Calculated properties

tetragonal MgPdZn2 (space group I4/mmm, tetragonal)
functional: DFT-HSE06
formation enthalpy: -0.50 eV atom⁻¹